{"formula": "H₂O₂(ads) → 2 OH(ads) on Rh(111) with 11.9 preadsorbed O atoms per nm²", "case": "A = 1.01 nm²", "xc": "harmonic transition-state theory on r2SCAN+rVV10//rev-vdW-DF2", "remark": "the same calculation in rev-vdW-DF2 missed its lab check on clean surfaces' barriers; the energy of spin polarization is rev-vdW-DF2's; the slab's lower magnetic state isn't used", "log10 kf(200 °C) in s⁻¹": 7.2, "log10 kf(300 °C) in s⁻¹": 8.2, "log10 kf(400 °C) in s⁻¹": 8.9, "lg(k_rev/s⁻¹) at 300 °C, site-normalised, unit coverages": -2.8}
{"formula": "reaction CHCHO* + O* → CHCO* + OH* on the Ir(100) surface", "xc": "harmonic transition-state theory on optB88-vdW//rev-vdW-DF2", "remark": "the same calculation in rev-vdW-DF2 missed its lab check on barriers; a much lower path may exist", "lg(kf/s⁻¹) at 200 °C, site-normalised, unit coverages": 0.0, "lg(kf/s⁻¹) at 300 °C, site-normalised, unit coverages": 2.5, "lg(kf/s⁻¹) at 400 °C, site-normalised, unit coverages": 4.2, "lg(k_rev/s⁻¹) at 300 °C, site-normalised, unit coverages": -0.3}
{"formula": "HCOOH* → CHOH* + O* on Mo(110) precovered with 2.7 N(CH₃)₂/nm²", "case": "A = 1.12 nm²", "xc": "harmonic transition-state theory on RPBE//rev-vdW-DF2", "remark": "the barrier may be too high, as the path starts above the reactants' lowest state", "log10 kf(200 °C) in s⁻¹": 11.6, "log10 kf(300 °C) in s⁻¹": 11.9, "log10 kf(400 °C) in s⁻¹": 12.2, "lg(k_rev/s⁻¹) at 300 °C, site-normalised, unit coverages": -0.8}